Computed values

crystal	case	functional	remark	result
amorphous Al2O3 with 7.2 OH per nm², carrying the product of O-H* + Mo(NMe2)4 → O-Mo(NMe2)3* + HNMe2	reaction Mo(NMe2)3* + H2 → MoH(NMe2)2* + HNMe2, 1.11 nm² cell	rev-vdW-DF2//r2SCAN+rVV10	not checked against measurements; one patch of a glass that a learned potential made; the path was followed in a higher electronic state; the precursor's own reaction is doubtful; the slab has a lower form	desorption energy of the gaseous by-product 1.41 eV
Mo(110) with a terrace Br density of 3.6 per nm²	etch step *MoBr2 + *Br → MoBr3(g) (the Mo is an adatom, and takes Br from the terrace), 1.12 nm² cell	RPBE//r2SCAN+rVV10	not checked against measurements; a higher saddle may lie on the way; a lower path may exist; other bonds change too; the open-shell product is less sure	overall energy barrier, desorption included (largest energy rise from any state to any later state) 4.30 eV
Ti(CH3)I3(a) → TiI3(a) + CH3(a) at the Al-terminated Al3Ti(110) surface	-	rev-vdW-DF2	this method missed its lab check	forward activation barrier from the adsorbed reactant 0.39 eV
initially bare bixbyite Y2O3(111) surface at an adsorbed HCl coverage of 1.5 nm⁻²	reaction HCl(g) → HCl(surface, split or whole), 1.94 nm² cell	RPA@PBEsol//r2SCAN+rVV10	not checked against measurements	mean energy change of the reaction on going from zero to this coverage -3.23 eV
a 5-atom Al cluster on Ru(0001), with a quarter layer of O in hcp hollows (2×2)	lowest form found, unreacted with the surface	r2SCAN+rVV10	this method missed its lab check; a larger cell may hold a lower, longer shape; rests on an intact structure that is metastable against reacting with the surface; the slab's magnetism may be an artefact	island binding energy per atom with respect to well-separated adatoms (> 0 if bound) 0.16 eV; binding energy of one atom to the rest of the adsorbed cluster, relative to an isolated adatom (positive if bound) 0.20 eV; formation energy per atom relative to the bulk metal -0.52 eV; mean adsorption energy per atom relative to free atoms (positive = exothermic) 4.26 eV; energy cost of dividing into two surface-bound clusters with 3 and 2 atoms 0.49 eV
the reaction SiHF2* → SiHF* + F* on Si-terminated PtSi(011) (axes b < a < c)	-	harmonic transition-state theory on rev-vdW-DF2	this method missed its lab check on barriers	log10 k_fwd (s⁻¹) at 200 °C 6.3; log10 k_fwd (s⁻¹) at 300 °C 7.4; log10 k_fwd (s⁻¹) at 400 °C 8.1; base-10 logarithm of the per-site reverse rate constant in s⁻¹ at 300 °C and unit coverages 6.0
Ta adatom on Al/Ta-terminated D022 Al3Ta(112)	ideal cut	r2SCAN	not checked against measurements; its lowest form is Ta on Al's site plus Al adatom; a lower path may exist; uses lower magnetic states in which it wasn't relaxed	ν_0 across [11-1] from the Vineyard formula 0.48 THz; imaginary frequency at the top of the migration barrier across [11-1], given as a positive number 1.2 THz
Ge (Fd-3m) with As on 1.85% of the Ge sites (8.1×10²⁰ cm⁻³)	periodic array of neutral dopants, at the undoped r2SCAN lattice, no spin-orbit coupling, conduction band edge taken at L	r2SCAN	the same calculation in HSE06 missed its lab check; the sampled k-points may miss some valleys	increase in the optical gap ΔE_g,opt (undoped host, equal electron density in jellium) 0.513 eV; optical effective mass for the same electron doping modelled by a uniform neutralising background instead of dopants 0.176 mₑ; bare plasma energy of the jellium-doped host at the same electron density 2.52 eV
gas-phase reaction V(SMe)4 → V(SMe)3 + SMe	-	a collision-limit estimate on r2SCAN-D4//PBE0-D3(BJ)	not checked against measurements	maximum possible log10 k∞ at 200 °C, k∞ in s⁻¹ -11.7; maximum possible log10 k∞ at 300 °C, k∞ in s⁻¹ -6.3; maximum possible log10 k∞ at 400 °C, k∞ in s⁻¹ -2.5
gaseous GeH2(PMe3)	name: dihydrido(trimethylphosphine)germanium	binary-encounter-Bethe (BEB) theory on Hartree-Fock orbitals with an ωB97M-V threshold	not checked against measurements	⟨σ_ion v⟩ for Maxwellian electrons at kT_e = 2 eV 1.3e-15 m³/s; ⟨σ_ion v⟩ for Maxwellian electrons at kT_e = 3 eV 6.9e-15 m³/s; ⟨σ_ion v⟩ for Maxwellian electrons at kT_e = 5 eV 3.3e-14 m³/s; ⟨σ_ion v⟩ for Maxwellian electrons at kT_e = 10 eV 1.4e-13 m³/s
A-La2O3	substitutional F on the O site (F_O), in its lowest form at each charge	HSE06	not checked against measurements	relaxation volume (charge state +1, electron reservoir at the VBM) 2.8 Å³; relaxation volume (charge state +1, electron reservoir at the CBM) 3.7 Å³; dΔE_f/dε for (001) in-plane biaxial strain (positive in tension), q = +1, ε_F = 0 at the VBM -33 meV/%; dE_f/dε (uniaxial stress ∥ [100], tensile ε > 0, q = +1, E_F = E_VBM) -6 meV/%
low quartz (SiO2)	N-H pair (N_O–H_i), charge -1, spin 1/2, about C1 symmetry, nucleus: N with 1 H at 1.08 Å and 2 Si at 1.67 Å, part of the defect, 1.08 Å from the atom with the most spin	r2SCAN on HSE06 geometries	this charge is never the stable one	e²Qq/h (¹⁴N) -2.75 MHz; net unpaired spin inside the atomic Voronoi polyhedron 0.084 electrons
sublimation 1/2 Ga2(hmds)2(C7H17N2)2H2(s) → GaC13H36N3Si2(g) (C7H17N2 has SMILES CN(C)CC(C)(C)C[NH-])	molecular crystal, space group P21/c, 2 formula units per primitive cell	r2SCAN+rVV10//rev-vdW-DF2	the same calculation in rev-vdW-DF2 missed its lab check on differences between like compounds	sublimation energy excluding zero-point and thermal contributions 160.7 kJ mol⁻¹; molar enthalpy of sublimation at T = 298 K, taken as the electronic sublimation energy minus 2RT 155.7 kJ mol⁻¹
the reaction Ni(PF3)* → Ni* + PF3* on Ni/Si-terminated NiSi(111)	-	r2SCAN+rVV10//rev-vdW-DF2	this method puts whole depositions too far uphill	reaction energy with each species adsorbed separately 0.88 eV
the gas-phase dissociative electron attachment e⁻ + Si(CF3)F → SiF + CF3⁻	-	r2SCAN-D4//ωB97X-D3(BJ)	not checked against measurements	thermodynamic energy threshold E_thr at 0 K 1.26 eV
clean GaN(10-10) surface after uptake of 2.0 F atoms/nm²	0.99 nm² cell	rev-vdW-DF2//r2SCAN+rVV10	-	surface-modification-induced change in vacuum level relative to the electrostatic potential at the slab center 1.27 eV
L12 AlZr3	r2SCAN structure	PBEsol	-	specific Sharvin conductance, (001) plane 0.511 ×10¹⁵ S/m²; specific Sharvin conductance, (110) plane 0.511 ×10¹⁵ S/m²; specific Sharvin conductance, (111) plane 0.491 ×10¹⁵ S/m²
rutile cell of 8 TiO2 formula units in which silicon replaces 3 of the titanium atoms	one quasi-random cell, stress-free, space group C2/m, the ideal rutile cell's axes a ≤ b	LDA	the same calculation in r2SCAN+rVV10 missed its lab check; functionals give different space groups; undoped rutile TiO2 comes out much too soft	soft TO mode frequency for E ∥ a 171 cm-1; soft-mode frequency ω_s in the b direction 171 cm-1; soft-mode frequency (E ∥ c) 261 cm-1; proportion of the ionic dielectric response along a arising from the soft phonon 0.45; fractional soft-mode contribution to ε_ion along b 0.45; relative contribution of the soft mode to the lattice dielectric constant along c 0.18
amorphous oxide of In and Zn in the atomic ratio 1:5	O atom (neighbours Zn at 1.86 Å (which has 3 O), Zn at 1.89 Å (3 O), Zn at 1.94 Å (5 O); 2.99 Å from the defect) at interstitial H (charge -1; as H on metal; nearest metals Zn at 1.6 Å, Zn at 1.9 Å, Zn at 2.4 Å, Zn at 2.4 Å and Zn at 2.9 Å)	LAK on r2SCAN geometries	such values missed their lab check; a learned potential made the glass; usually not the lowest form at this charge; the sign means little, as η is near 1	¹⁷O QCC (C_Q) -3.20 MHz; electric-field-gradient (EFG) asymmetry η 0.87
phosphorus–iron neutral-atom pair in isolation	lowest electronic state found, spin-unrestricted	scalar-relativistic r2SCAN	-	excess of α over β electrons at an interatomic distance of 0.2 Å 1; excess of α over β electrons at an interatomic distance of 0.25 Å 1; excess of α over β electrons at an interatomic distance of 0.3 Å 1; excess of α over β electrons at an interatomic distance of 0.35 Å 1; excess of α over β electrons at an interatomic distance of 0.4 Å 1; excess of α over β electrons at an interatomic distance of 0.45 Å 3
tetragonal P42/nmc ZrO2 with La and Ta substituting 12.5% and 12.5% of the cations, respectively	stress-free, one quasi-random Zr24La4Ta4O64 cell	PBEsol	not checked against measurements; the tetragonal cell is distorted, and is tetragonal only on average	average ion-clamped dielectric constant ε_∞ 5.53
NH3* → NH2* + H* on Pt(111)	-	r2SCAN+rVV10//rev-vdW-DF2	the same calculation in rev-vdW-DF2 missed its lab check	forward activation barrier from the adsorbed reactant 1.41 eV; saddle-point energy with respect to the gaseous reactant 0.05 eV
Y-Ta co-doped m-HfO2 (P21/c), 6.25 cat% Y and 6.25 cat% Ta	stress-free, one quasi-random Hf28Y2Ta2O64 cell	HSE06	not checked against measurements	average ion-clamped dielectric constant ε_∞ 4.29
amorphous Si3N4 with 4.3 NH2 and 4.3 NH per nm²	reaction N-H* + Hf(MeCp)2Me(OMe) → N-Hf(MeCp)2Me* + MeOH (Hf(MeCp)2Me(OMe) = methoxo(methyl)bis(methylcyclopentadienyl)hafnium) at a full inhibitor layer of acetylacetone (enol) (bound by Hacac + NH2* → C5H7O2* + NH3; 3.4 per nm²), less one molecule per cell,, 1.16 nm² cell	r2SCAN+rVV10	a spectator ligand has slipped on or left its metal; one patch of a glass that a learned potential made; the slab has a lower form	Bader atomic charge of the N atom taking part in the reaction, at the transition state -1.74 e; Bader atomic charge of the H atom taking part in the reaction, at the transition state 0.61 e; Bader atomic charge of the Hf atom taking part in the reaction, at the transition state 2.31 e; Bader atomic charge of the O atom taking part in the reaction, at the transition state -1.20 e
isolated slab with 8 metal-atom layers built from bulk ferroelectric Pca21 HfO2 in the (010) orientation	polar axis c, in-plane lattice relaxed, with areas as cut, bare	one-shot HSE06 on r2SCAN+rVV10 orbitals and geometries	this method missed its lab check; the k-mesh can miss a band edge	ionization energy (IE) from the bulk VBM to the mean vacuum level of the two faces 8.63 eV
Al on N's site in a stack of orthorhombic Hf0.5Zr0.5O2 between TiN(111) electrodes with 5.6 more O per nm²	in the electrode's outer plane at interface 1, at a site bonded to 6 Ti, 6.3×10¹³ per cm²	LAK	one site in one model; the defect moves or rebonds away from this site	Q_Bader(Al) 1.53 e
a 4-layer stack of InSe in AbbA BccB CaaC BccB stacking	sites lettered from the bottom, anions in capitals	rev-vdW-DF2	not checked against measurements	calculated E_g 0.59 eV
the reaction N2H4* → NH2NH* + H* on Mo/N-terminated β-Mo2N(001)	-	r2SCAN+rVV10//rev-vdW-DF2	the same calculation in rev-vdW-DF2 missed its lab check	forward activation barrier from the adsorbed reactant 0.61 eV; saddle-point energy with respect to the gaseous reactant -1.30 eV
fluorinated β-Ga2O3(010), with 11.6 F per nm²	reaction Ga* + 3 F* + NMe3(g) → Ga vacancy + GaF3(NMe3)(g) at a top Ga atom (originally bonded to 3 F and 2 O), 1.37 nm² cell	RPBE//r2SCAN+rVV10	not checked against measurements; the surface is metastable, as it has a lower form	overall reaction energy per removed atom 0.86 eV
diamond cubic Si	Ga-Cu pair (Ga_Si–Cu_i), in its lowest form at each charge	r2SCAN	-	minimum principal component of the elastic dipole tensor for q = 0 (positive = expansive) 4.2 eV; intermediate eigenvalue of the elastic dipole tensor in charge state 0 (positive for lattice expansion) 4.2 eV; maximum eigenvalue of the elastic dipole tensor P_ij for q = 0 (positive = expansive) 5.1 eV
hydrogen-passivated Si0.5Ge0.5(100)-2×1 surface with a single H bonded to every dimer atom	etch step H(g) → H (on the site's neighbour Si), with none of the surface's bonds parted (the first reaction of H• near the Si-Si back bond of (*Si)2SiH2; once the site has reacted with 1 H2), at a site with one Si that starts bonded to Si at 2.35, Si at 2.36, Si at 2.39 and Ge at 2.41 Å, 1.22 nm² cell	rev-vdW-DF2//r2SCAN+rVV10	not checked against measurements; one random arrangement of the alloy	product energy relative to the separated reactants -0.94 eV
bare Cu(111)	HfCl4 adsorbed on a full inhibitor layer of methanethiol (bound by MeSH → CH3S* + ½ H2; 6.1 per nm²), less one molecule per cell,, 1.48 nm² cell	r2SCAN+rVV10	not checked against measurements; the inhibitors move aside, over an unknown barrier	ΔE_ads for the molecularly adsorbed state (negative = stable) -1.88 eV